First-principles data

scalar-relativistic r²SCAN predicts that an isolated pair of neutral Kr and Xe atoms (lowest electronic state found) has an energy of the next electron configuration found above the lowest at 1 Å separation of 0.62 eV, an energy of the next electron configuration found above the lowest at 1.1 Å separation of 0.54 eV, an energy of the next electron configuration found above the lowest at 1.2 Å separation of 0.15 eV, an energy of the next electron configuration found above the lowest at 1.3 Å separation of 0.70 eV, an energy of the next electron configuration found above the lowest at 1.4 Å separation of 0.01 eV and an energy of the next electron configuration found above the lowest at 1.5 Å separation of 0.60 eV. transition-state theory on HSE06-D3(BJ)//r²SCAN+rVV10 gives the reaction [C2H3O2]* + MoO2Cl2 → Cl* + [C2H3O2]MoO2Cl* at a full inhibitor layer of acetic acid (bound by AcOH + OH* → C2H3O2* + H2O; 3.9 per nm²) on amorphous Ta2O5 with 4.7 OH per nm² (1.27 nm² cell, gas at 10 Pa) (remark: not checked against measurements; a lower path may exist; from a constrained structure, not a true saddle; in the adsorbed product the ligand only bridges to the surface; one patch of a glass that a learned potential made; the product can fall back, so it assumes a further step that takes 1 s; the reference layer relaxed to a lower form; the slab has a lower form; the top may be a constrained point on the way into the layer; with estimated vibrations) a log10 of the site-normalized net reaction rate in s⁻¹ at 250 °C, with competing channels neglected of -6.7, a log10 of the site-normalized net reaction rate in s⁻¹ at 400 °C, with competing channels neglected of -8.5 and a log10 of the site-normalized net reaction rate in s⁻¹ at 550 °C, with competing channels neglected of -9.7. HSE06 ΔSCF on r²SCAN geometries gives an O atom (of a hydroxyl; neighbours Zn at 2.01 Å (which has 4 O), Ga at 2.09 Å (5 O), In at 2.25 Å (6 O); H at 0.990 Å; 0.99 Å from the defect) at interstitial H (charge -1; as a hydroxyl; nearest metals Zn at 2.4 Å, Ga at 2.4 Å, Ga at 2.5 Å, Ga at 2.6 Å and In at 2.7 Å) in amorphous InGaZnO₄ with a low mass density of 5.53 g cm⁻³ (remark: a learned potential made the glass; metals trap two of the electrons, and in HSE06 such forms are almost never as stable as charge +1; includes a lasting rearrangement of the glass; without the cell's charged background, about 0.2 eV higher per unit of positive charge) an E_B(O 1s) − ⟨E_B(O 1s, defect-free film)⟩ of 0.98 eV. HSE06 on r²SCAN+rVV10 geometries gives tetragonal (P42/nmc) HfO2 with Gd on 12.5% of the cation sites and Ta on 12.5% of the cation sites (stress-free, one quasi-random Hf24Gd4Ta4O64 cell) (remark: not checked against measurements; 4f levels left out) a HOMO offset relative to the polar orthorhombic Pca2_1 phase, with levels aligned at the anions of -0.07 eV and a CBM relative to the polar Pca21 phase's CBM, anion-aligned of 0.13 eV.